DFT results

1. PbSe(110) [Fm-3m]/GaSb(110) [F-43m] heterojunction: r2SCAN+rVV10 with HSE06 band edges valence offset (film less substrate) -0.621 eV, conduction offset (film less substrate) -0.925 eV
2. Ba2SnO4(001) [I4/mmm]/Sb2Se3(101) [Pnma] heterojunction: r2SCAN+rVV10 with HSE06 band edges valence offset (film less substrate) 0.242 eV, conduction offset (film less substrate) 3.32 eV
3. AlN(10-10) [P6_3mc]/Ba2Bi2O5(100) [P2_1/c] heterojunction: r2SCAN+rVV10 with HSE06 band edges valence offset (film less substrate) -0.0473 eV, conduction offset (film less substrate) 2.87 eV
4. I-42d MgSiAs2(001) on I4/mmm SnF4(001): r2SCAN+rVV10 with HSE06 band edges valence offset (film less substrate) 4.86 eV, conduction offset (film less substrate) 1.08 eV
5. P-4m2 AlInAs2(100) [zincblende (110)] on P4/nmm BiOI(001): r2SCAN+rVV10 with HSE06 band edges valence offset (film less substrate) 1.90 eV, conduction offset (film less substrate) 1.29 eV
6. NaI(110) [Fm-3m]/GaAs(110) [F-43m] heterojunction: r2SCAN+rVV10 with HSE06 band edges valence offset (film less substrate) -1.43 eV, conduction offset (film less substrate) 1.73 eV
7. Ar(111) [Fm-3m]/GaSe(0001) [P6_3/mmc] heterojunction: r2SCAN+rVV10 with HSE06 band edges valence offset (film less substrate) -5.56 eV, conduction offset (film less substrate) 3.05 eV
8. SrTe(100) [Fm-3m]/Sr4P2O(001) [I4/mmm] heterojunction: r2SCAN+rVV10 with HSE06 band edges valence offset (film less substrate) 0.0168 eV, conduction offset (film less substrate) 0.309 eV
9. Pnma LaYO3(001) on F-43m AlSb(110): r2SCAN+rVV10 with HSE06 band edges valence offset (film less substrate) -2.90 eV, conduction offset (film less substrate) 1.90 eV
10. BaAl2O4(0001) [P6_322]/CaGeN2(101) [I-42d] heterojunction: r2SCAN+rVV10 with HSE06 band edges valence offset (film less substrate) -1.51 eV, conduction offset (film less substrate) 0.118 eV
11. Ac2O3(0001) [P-3m1]/Ge(111) [Fd-3m] heterojunction: r2SCAN+rVV10 with HSE06 band edges valence offset (film less substrate) -1.40 eV, conduction offset (film less substrate) 2.81 eV
12. Ga2AsP(100) [P-4m2] [zincblende (110)]/SrBr2(001) [P4/n] heterojunction: r2SCAN+rVV10 with HSE06 band edges valence offset (film less substrate) 1.83 eV, conduction offset (film less substrate) -1.92 eV
13. GeO2(110) [P4_2/mnm]/CsCl(110) [Pm-3m] heterojunction: r2SCAN+rVV10 with HSE06 band edges valence offset (film less substrate) -0.635 eV, conduction offset (film less substrate) -3.47 eV
14. Cu2MgSiSe4(010) [Pmn2_1]/MnTe(10-10) [P6_3/mmc] heterojunction: r2SCAN+rVV10 with HSE06 band edges valence offset (film less substrate) 0.0380 eV, conduction offset (film less substrate) 1.09 eV
15. MgF2(101) [P4_2/mnm]/InGaN2(110) [Pmc2_1] [wurtzite (10-10)] heterojunction: r2SCAN+rVV10 with HSE06 band edges valence offset (film less substrate) -4.61 eV, conduction offset (film less substrate) 3.43 eV
16. CuGaS2(110) [I-42d]/ZrO2(100) [P4_2/nmc] heterojunction: r2SCAN+rVV10 with HSE06 band edges valence offset (film less substrate) 3.38 eV, conduction offset (film less substrate) -0.131 eV
17. CuPN2(110) [I-42d]/Ba2TiO4(001) [P2_1/c] heterojunction: r2SCAN+rVV10 with HSE06 band edges valence offset (film less substrate) 2.46 eV, conduction offset (film less substrate) -0.0115 eV
18. BaTiO3(100) [P4mm]/Pb2ZrTiO6(110) [I4mm] [perovskite (100)] heterojunction: r2SCAN+rVV10 with HSE06 band edges valence offset (film less substrate) -0.565 eV
19. CaCN2(01-12) [R-3m]/ZnS(110) [F-43m] heterojunction: r2SCAN+rVV10 with HSE06 band edges valence offset (film less substrate) -0.804 eV, conduction offset (film less substrate) 0.647 eV
20. I23 Bi12SiO20(100) on P42/nmc ZrO2(001), fit 2: r2SCAN+rVV10 with HSE06 band edges valence offset (film less substrate) 1.01 eV, conduction offset (film less substrate) -1.31 eV
21. BN(110) [F-43m]/LaAlO3(110) [Pm-3m] heterojunction: r2SCAN+rVV10 with HSE06 band edges valence offset (film less substrate) 1.62 eV, conduction offset (film less substrate) 2.54 eV
22. TiO2(100) [P4_2/mnm]/LiNbO3(11-20) [R3c] heterojunction: r2SCAN+rVV10 with HSE06 band edges valence offset (film less substrate) 1.07 eV, conduction offset (film less substrate) -0.589 eV
23. SnS2(0001) [P-3m1]/Sr3P2O8(0001) [R-3m] heterojunction: r2SCAN+rVV10 with HSE06 band edges valence offset (film less substrate) -1.10 eV, conduction offset (film less substrate) -6.35 eV
24. MoS2(0001) [P6_3/mmc]/AlF3(0001) [R-3c] heterojunction: r2SCAN+rVV10 with HSE06 band edges valence offset (film less substrate) 8.73 eV, conduction offset (film less substrate) -0.566 eV
25. GaSe(0001) [P6_3/mmc]/Si(110) [Fd-3m] heterojunction, lattice match 4: r2SCAN+rVV10 with HSE06 band edges valence offset (film less substrate) -0.223 eV, conduction offset (film less substrate) 0.455 eV; vs measured: the interface of Si with GaSe: valence band offset = 0.74 eV (in size, amorphous Si on cleaved GaSe, photoemission), conduction band offset = 0.2 eV (in size, amorphous Si on cleaved GaSe, photoemission)
26. R-3m SrCN2(11-20) on I-42m Cu2ZnGeSe4(101): r2SCAN+rVV10 with HSE06 band edges valence offset (film less substrate) -1.59 eV, conduction offset (film less substrate) 2.03 eV
27. TiS3(001) [P2_1/m]/NaBr(110) [Fm-3m] heterojunction: r2SCAN+rVV10 with HSE06 band edges valence offset (film less substrate) 1.05 eV, conduction offset (film less substrate) -3.20 eV
28. Li2O(111) [Fm-3m]/ZnO(0001)A [P6_3mc] heterojunction: r2SCAN+rVV10 with HSE06 band edges valence offset (film less substrate) -0.757 eV, conduction offset (film less substrate) 3.39 eV
29. Si3Ge(112) [P-4m2] [diamond structure (110)]/AlP(110) [F-43m] heterojunction: r2SCAN+rVV10 with HSE06 band edges valence offset (film less substrate) 1.43 eV, conduction offset (film less substrate) -0.0110 eV
30. KInTe2(110) [I4/mcm]/MgI2(0001) [P-3m1] heterojunction: r2SCAN+rVV10 with HSE06 band edges valence offset (film less substrate) 2.82 eV, conduction offset (film less substrate) 0.292 eV
31. CuAlO2(01-12) [R-3m]/ZnRh2O4(110) [Fd-3m] heterojunction: r2SCAN+rVV10 with HSE06 band edges valence offset (film less substrate) -0.0754 eV, conduction offset (film less substrate) 0.488 eV
32. MgAl2C2(0001) [P-3m1]/Ge(100) [Fd-3m] heterojunction, lattice match 2: r2SCAN+rVV10 with HSE06 band edges valence offset (film less substrate) -0.754 eV, conduction offset (film less substrate) 1.10 eV